m-Hf0.5Zr0.5O2 (011) slab in vacuum (P21/c, 8 cation layers), alternating Hf/Zr layers, 1 substitution(s) of 2 Cl for one O per 38 Å² cell on each side / r2SCAN+rVV10 (remark: not checked against measurements) / effective coordination number in cation layer 7 (counted from the face with the higher vacuum level) 6.5 / effective coordination number in cation layer 8 (counted from the face with the higher vacuum level) 5.8